We ran rev-vdW-DF2 on the reaction cyclo[C(CH2CH3)(SiH3)CHCHCHCH]* → cyclo[C(CH2CH3)(SiH2)CHCHCHCH]* + H* on Ru/Si-terminated CsCl-type RuSi(110) (remark: it probably has a faster way to split) and found that its Si-H distance in the transition state (breaking bond) is 3.17 Å, its magnitude of the transition state's imaginary frequency (rigid slab) is 393 cm-1, its net Bader charge on the adsorbate in the transition state is -0.29 e and its zero-point correction to the forward barrier is -0.07 eV.
We ran rev-vdW-DF2 on SiHBr2* → SiBr2* + H* on the Si-terminated TaSi2(10-12) surface and found that its Si-H distance in the transition state (breaking bond) is 2.13 Å, its magnitude of the transition state's imaginary frequency (rigid slab) is 395 cm-1, its net Bader charge on the adsorbate in the transition state is -0.58 e and its zero-point correction to the forward barrier is -0.08 eV.
When the reaction Si3H8* + Cl* → SiH3SiH2SiH2* + HCl* on Si-terminated TiSi(210) (axes b < c < a) is calculated with rev-vdW-DF2 (remark: a lower path, on which other bonds change too, may exist), the Si-H distance in the transition state (breaking bond) is 2.20 Å, the H-Cl distance in the transition state (forming bond) is 1.35 Å, the magnitude of the transition state's imaginary frequency (rigid slab) is 339 cm-1, the net Bader charge on the adsorbate in the transition state is -1.26 e and the zero-point correction to the forward barrier is -0.10 eV.
We ran rev-vdW-DF2 on SiH3N(C(CH3)(NCH3))(CH3)* → SiH2N(C(CH3)(NCH3))(CH3)* + H* on the Cu(111) surface (remark: it probably has a faster way to split) and found that its Si-H distance in the transition state (breaking bond) is 1.92 Å, its magnitude of the transition state's imaginary frequency (rigid slab) is 508 cm-1, its net Bader charge on the adsorbate in the transition state is -0.15 e and its zero-point correction to the forward barrier is -0.06 eV.
We ran rev-vdW-DF2 on the reaction SiHOCH(CH2N(CH3)2)(CH3)* → SiOCH(CH2N(CH3)2)(CH3)* + H* on Ni/Si-terminated NiSi(010) (axes b < a < c) (remark: the surface itself rearranges; the barrier may be too low, as DFT didn't follow the whole path) and found that its Si-H distance in the transition state (breaking bond) is 2.69 Å, its magnitude of the transition state's imaginary frequency (rigid slab) is 436 cm-1, its net Bader charge on the adsorbate in the transition state is 0.14 e and its zero-point correction to the forward barrier is -0.06 eV.
When the formation of SiH3* and HBr* from SiH4* and Br* on the Si-terminated (021) surface of C49-TiSi2 (lattice constants a < c < b) is calculated with rev-vdW-DF2 (remark: DFT didn't follow the whole path), the Si-H distance in the transition state (breaking bond) is 2.13 Å, the H-Br distance in the transition state (forming bond) is 1.74 Å, the magnitude of the transition state's imaginary frequency (rigid slab) is 545 cm-1, the net Bader charge on the adsorbate in the transition state is -0.43 e and the zero-point correction to the forward barrier is -0.13 eV.
When SiHCH3* → SiCH3* + H* on the Si-terminated Mo3Si(110) surface is calculated with rev-vdW-DF2, the Si-H distance in the transition state (breaking bond) is 2.45 Å, the magnitude of the transition state's imaginary frequency (rigid slab) is 402 cm-1, the net Bader charge on the adsorbate in the transition state is -0.26 e and the zero-point correction to the forward barrier is -0.07 eV.
When the reaction of adsorbed Si3H8 with adsorbed Cl to give adsorbed SiH3SiH2SiH2 and HCl on the Si-terminated hexagonal MoSi2(10-11) surface is calculated with rev-vdW-DF2 (remark: a lower path, on which other bonds change too, may exist), the Si-H distance in the transition state (breaking bond) is 2.01 Å, the H-Cl distance in the transition state (forming bond) is 1.59 Å, the magnitude of the transition state's imaginary frequency (rigid slab) is 663 cm-1, the net Bader charge on the adsorbate in the transition state is -0.22 e and the zero-point correction to the forward barrier is -0.11 eV.
We ran rev-vdW-DF2 on SiHOC(CH3)(CHC(CH3)(O))* → SiOC(CH3)(CHC(CH3)(O))* + H* on Ni(111) and found that its Si-H distance in the transition state (breaking bond) is 2.19 Å, its magnitude of the transition state's imaginary frequency (rigid slab) is 552 cm-1, its net Bader charge on the adsorbate in the transition state is -0.02 e and its zero-point correction to the forward barrier is -0.06 eV.
We ran rev-vdW-DF2 on SiHOC(CF3)(CHC(CF3)(O))* → SiOC(CF3)(CHC(CF3)(O))* + H* on Rh(111) and found that its Si-H distance in the transition state (breaking bond) is 2.05 Å, its magnitude of the transition state's imaginary frequency (rigid slab) is 372 cm-1, its net Bader charge on the adsorbate in the transition state is 0.22 e and its zero-point correction to the forward barrier is -0.08 eV.
When the reaction SiH2F2* → SiHF2* + H* on Ir(211) is calculated with rev-vdW-DF2 (remark: it probably has a faster way to split; the saddle is mainly another motion than the bond's breaking), the Si-H distance in the transition state (breaking bond) is 1.48 Å, the magnitude of the transition state's imaginary frequency (rigid slab) is 54 cm-1, the net Bader charge on the adsorbate in the transition state is -0.03 e and the zero-point correction to the forward barrier is 0.00 eV.
When the reaction SiH* → H* + Si* on Si-terminated MnP-type RhSi(011) (axes b < a < c) is calculated with rev-vdW-DF2, the Si-H distance in the transition state (breaking bond) is 1.58 Å, the magnitude of the transition state's imaginary frequency (rigid slab) is 518 cm-1, the net Bader charge on the adsorbate in the transition state is 0.27 e and the zero-point correction to the forward barrier is -0.05 eV.
We ran rev-vdW-DF2 on scission of SiHCH3* into SiCH3* and H* on the (100) face of the δ phase of Ni2Si terminated by Ni (axes b < a < c) and found that its Si-H distance in the transition state (breaking bond) is 2.33 Å, its magnitude of the transition state's imaginary frequency (rigid slab) is 513 cm-1, its net Bader charge on the adsorbate in the transition state is 0.41 e and its zero-point correction to the forward barrier is -0.07 eV.
We ran rev-vdW-DF2 on SiHF* → SiF* + H* on the Si-terminated CoSi2(111) surface and found that its Si-H distance in the transition state (breaking bond) is 1.92 Å, its magnitude of the transition state's imaginary frequency (rigid slab) is 959 cm-1, its net Bader charge on the adsorbate in the transition state is -0.16 e and its zero-point correction to the forward barrier is -0.12 eV.
When the surface reaction SiHBr3_ads → SiBr3_ads + H_ads on single-crystal Mo(110) is calculated with rev-vdW-DF2 (remark: it probably has a faster way to split; the saddle is mainly another motion than the bond's breaking; further bonds break past the saddle), the Si-H distance in the transition state (breaking bond) is 1.49 Å, the magnitude of the transition state's imaginary frequency (rigid slab) is 19 cm-1, the net Bader charge on the adsorbate in the transition state is -0.16 e and the zero-point correction to the forward barrier is 0.02 eV.
We ran rev-vdW-DF2 on the reaction SiHN(CH3)2* → SiN(CH3)2* + H* on Si-terminated NbSi2(10-12) and found that its Si-H distance in the transition state (breaking bond) is 1.95 Å, its magnitude of the transition state's imaginary frequency (rigid slab) is 290 cm-1 and its net Bader charge on the adsorbate in the transition state is -0.27 e.
When SiH2Cl2* → SiHCl2* + H* on the Si-terminated Mo5Si3(110) surface is calculated with rev-vdW-DF2 (remark: the barrier may be too low, as DFT didn't follow the whole path; it probably has a faster way to split), the Si-H distance in the transition state (breaking bond) is 1.81 Å, the magnitude of the transition state's imaginary frequency (rigid slab) is 51 cm-1, the net Bader charge on the adsorbate in the transition state is -0.48 e and the zero-point correction to the forward barrier is -0.02 eV.
We ran rev-vdW-DF2 on the surface reaction SiH2F2_ads → SiHF2_ads + H_ads on single-crystal W(110) (remark: it probably has a faster way to split) and found that its Si-H distance in the transition state (breaking bond) is 1.99 Å, its magnitude of the transition state's imaginary frequency (rigid slab) is 481 cm-1, its net Bader charge on the adsorbate in the transition state is -0.80 e and its zero-point correction to the forward barrier is -0.05 eV.
When the reaction SiH* → H* + Si* on Si-terminated HfSi(210) (axes b < c < a) is calculated with rev-vdW-DF2, the Si-H distance in the transition state (breaking bond) is 1.92 Å, the magnitude of the transition state's imaginary frequency (rigid slab) is 303 cm-1, the net Bader charge on the adsorbate in the transition state is -0.70 e and the zero-point correction to the forward barrier is -0.08 eV.
We ran rev-vdW-DF2 on the reaction SiHCl3* → SiCl3* + H* on Co/Si-terminated CoSi(100) precovered with 7.7 O per nm² (1.17 nm² cell) (remark: the layer has a lower arrangement that the search missed; the surface itself rearranges; counts from the reactant's rearranged layer; the barrier may be too low, as DFT didn't follow the whole path) and found that its Si-H distance in the transition state (breaking bond) is 2.35 Å, its magnitude of the transition state's imaginary frequency (rigid slab) is 582 cm-1, its net Bader charge on the adsorbate in the transition state is -0.40 e and its zero-point correction to the forward barrier is -0.08 eV.
We ran rev-vdW-DF2 on the reaction SiH3OC(CH3)(CHC(CH3)(O))* → SiH2OC(CH3)(CHC(CH3)(O))* + H* on Sc/Si-terminated ScSi(010) (axes c < a < b) (remark: it probably has a faster way to split) and found that its Si-H distance in the transition state (breaking bond) is 2.83 Å, its magnitude of the transition state's imaginary frequency (rigid slab) is 198 cm-1, its net Bader charge on the adsorbate in the transition state is -2.36 e and its zero-point correction to the forward barrier is -0.10 eV.
When the reaction cyclo[CH(SiH)CHCHCHCH]* → cyclo[CH(Si)CHCHCHCH]* + H* on Si-terminated PtSi(011) (axes b < a < c) is calculated with rev-vdW-DF2, the Si-H distance in the transition state (breaking bond) is 1.81 Å, the magnitude of the transition state's imaginary frequency (rigid slab) is 673 cm-1, the net Bader charge on the adsorbate in the transition state is -0.80 e and the zero-point correction to the forward barrier is -0.10 eV.
When dissociation of adsorbed Si3H8 into SiH3SiH2SiH2* and H* on Si-terminated t-WSi2(112) (tetragonal) is calculated with rev-vdW-DF2, the Si-H distance in the transition state (breaking bond) is 1.63 Å, the magnitude of the transition state's imaginary frequency (rigid slab) is 188 cm-1, the net Bader charge on the adsorbate in the transition state is -0.24 e and the zero-point correction to the forward barrier is -0.08 eV.
When the *SiH2N(C(CH3)(NCH(CH3)2))(CH(CH3)2) → *SiHN(C(CH3)(NCH(CH3)2))(CH(CH3)2) + *H step on cobalt (0001) is calculated with rev-vdW-DF2 (remark: the barrier may be far too high, as the path may not begin at the reactant's lowest pose), the Si-H distance in the transition state (breaking bond) is 2.10 Å, the magnitude of the transition state's imaginary frequency (rigid slab) is 439 cm-1, the net Bader charge on the adsorbate in the transition state is -0.40 e and the zero-point correction to the forward barrier is -0.10 eV.
We ran rev-vdW-DF2 on SiHOC(CH3)(CHC(CH3)(O))* → SiOC(CH3)(CHC(CH3)(O))* + H* on Ru(10-15) and found that its Si-H distance in the transition state (breaking bond) is 2.14 Å, its magnitude of the transition state's imaginary frequency (rigid slab) is 344 cm-1, its net Bader charge on the adsorbate in the transition state is -0.42 e and its zero-point correction to the forward barrier is -0.01 eV.
When the reaction SiH2OCH3* → SiHOCH3* + H* on Si-terminated ZrSi2(021) (axes c < a < b) is calculated with rev-vdW-DF2, the Si-H distance in the transition state (breaking bond) is 2.14 Å, the magnitude of the transition state's imaginary frequency (rigid slab) is 613 cm-1, the net Bader charge on the adsorbate in the transition state is -0.50 e and the zero-point correction to the forward barrier is -0.10 eV.
We ran rev-vdW-DF2 on SiH3* → SiH2* + H* on the Si-terminated NiSi2(111) surface and found that its Si-H distance in the transition state (breaking bond) is 1.59 Å, its magnitude of the transition state's imaginary frequency (rigid slab) is 369 cm-1, its net Bader charge on the adsorbate in the transition state is 0.02 e and its zero-point correction to the forward barrier is -0.05 eV.